First-principles data

r²SCAN+rVV10 run on ZnMe2 adsorbed on hydroxylated anatase TiO2(001), with 4.7 terminal OH per nm², coverage 0.78 per nm², intact (remark: the real surface's reconstruction is left out) finished: net Bader charge on the adsorbate = 0.02 e, vacuum level shift on adsorption = 0.27 eV
rev-vdW-DF2 run on PF2(ads) on Mo(110) finished: net Bader charge on the adsorbate = -0.70 e, work function change on adsorption (one adsorbate per 1.12 nm²) = 0.46 eV, highest harmonic wavenumber of the adsorbate = 719 cm-1
rev-vdW-DF2 run on Ru(C2H5)Cp(CO)2 adsorbed on Ru(0001) precovered with 5.0 C2H5 per nm², 1.59 nm² cell (remark: the layer rearranges into a higher form than its reference, and a lower one may exist; the search may have missed a lower arrangement of the layer) finished: net Bader charge on the adsorbate = -1.09 e, work function change on adsorption = 0.10 eV, highest harmonic wavenumber of the adsorbate = 3177 cm-1
rev-vdW-DF2 run on surface-bound SiBr2CH3 on silicon-terminated tetragonal WSi2(112) (remark: some starts fell apart, so it may be short-lived) finished: net Bader charge on the adsorbate = -0.14 e, work function change on adsorption (one adsorbate per 1.24 nm²) = 0.07 eV, highest harmonic wavenumber of the adsorbate = 3035 cm-1
rev-vdW-DF2 run on atomic Si adsorbed on Rh(211) precovered with 20.6 Si per nm², 1.07 nm² cell (remark: the surface itself rearranges; the layer rearranges into a lower form than its reference; an adsorbed state may be short-lived; the layer has a lower arrangement that the search missed) finished: net Bader charge on the adsorbate = 0.10 e, work function change on adsorption = -0.06 eV, highest harmonic wavenumber of the adsorbate = 281 cm-1
r²SCAN+rVV10 run on OsO4 on α-cristobalite SiO2(101) with 4.9 single silanols per nm², coverage 0.61 per nm², intact finished: net Bader charge on the adsorbate = -0.01 e, vacuum level shift on adsorption = -0.08 eV
r²SCAN+rVV10 run on ClF3/a-Al2O3 with 7.2 surface OH groups per nm², coverage 0.90 per nm², intact (remark: one small patch, and a learned potential made the glass; the surface is metastable, as it has a lower form; at best metastable, as a reacted form is lower in r2SCAN+rVV10) finished: net Bader charge on the adsorbate = -0.33 e, vacuum level shift on adsorption = -0.19 eV
rev-vdW-DF2 run on adsorbed N2H4 on Ir(111) with preadsorbed NH at 7.8 per nm², 1.03 nm² cell (remark: the layer rearranges into a higher form than its reference, and a lower one may exist) finished: net Bader charge on the adsorbate = 0.15 e, work function change on adsorption = 0.04 eV, highest harmonic wavenumber of the adsorbate = 3385 cm-1